* H/Ge(110) (H-capped everywhere but the reacting site), band of the Ge-H stretch of GeH bonded to three Ge (2 modes per cell) at the reacting site after the step SiH4(g) → SiH3* + H* (at two bonded surface atoms (bare Ge and bare Ge)), 1.4 nm² surface cell: PBEsol (remark: the product may have lower forms) average length of the bonds undergoing the stretching vibration 1.553 Å
* a-SiO<sub>2</sub> (4.1 OH/nm²), band of the O-H stretch of OH bonded to Si (2 modes per cell) at the reacting site before the step O-H* + Hf(NEtMe)4 → O-Hf(NEtMe)3* + HNEtMe, 1.5 nm² surface cell: r2SCAN+rVV10 (remark: one small patch, and a learned potential made the glass) average length of the bonds undergoing the stretching vibration 0.959 Å, bond-projected interatomic force constant in Cartesian coordinates 50.8 eV/Å²
* H/Si(110) (H-capped everywhere but the reacting site), band of the Si-H stretch of SiH bonded to Ge and two Si (one mode per cell) at the reacting site before the step Si2H6(g) → Si2H5* + H* (at two bonded surface atoms (bare Ge and bare Ge)), 1.3 nm² surface cell: r2SCAN+rVV10 average length of the bonds undergoing the stretching vibration 1.497 Å, bond-projected interatomic force constant in Cartesian coordinates 15.6 eV/Å²
* hydroxylated α-Al<sub>2</sub>O<sub>3</sub>(0001) with a bridging OH density of 15.3 nm⁻², band of the C-H stretch of CH bonded to two C and Hf (the higher in wavenumber of 2 such; 4 modes per cell) at the reacting site after the step O-H* + Hf(MeCp)2Me(OMe) → O-Hf(MeCp)2(OMe)* + CH4, 1.4 nm² surface cell: PBEsol (remark: the product may have lower forms) average length of the bonds undergoing the stretching vibration 1.092 Å
* β-Si<sub>3</sub>N<sub>4</sub>(0001) (NH<sub>2</sub>: 6.0 nm⁻², NH: 6.0 nm⁻²), band of the antisymmetric N-H stretch of weakly hydrogen-bonded NH2 bonded to Si (2 modes per cell) at the reacting site after the step N-MoF5* + N2H4 → N-MoF4(NHNH2)* + HF (earlier: MoF6 binds at N-H and loses F as HF; one surface proton had also moved), 1.5 nm² surface cell: PBEsol (remark: the product may have lower forms) average length of the bonds undergoing the stretching vibration 1.022 Å
* fluorinated monoclinic HfO2(-111), with 18.3 F per nm², band of the antisymmetric Hf-F stretch of F bonded to three Hf (mixed with the Hf-F stretch of F bonded to two Hf; 3 modes per cell), 1.3 nm² surface cell: rev-vdW-DF2 average length of the bonds undergoing the stretching vibration 2.184 Å
* bare Ru(0001), band of the Mo-Cl stretch of Cl bonded to Mo and Ru (mixed with the Ru-Cl stretch of Cl bonded to Mo and Ru; one mode per cell) at the reacting site after the step MoO2Cl2 → MoOCl2* + O*, 1.0 nm² cell: rev-vdW-DF2 (remark: the product may have lower forms) average length of the bonds undergoing the stretching vibration 2.390 Å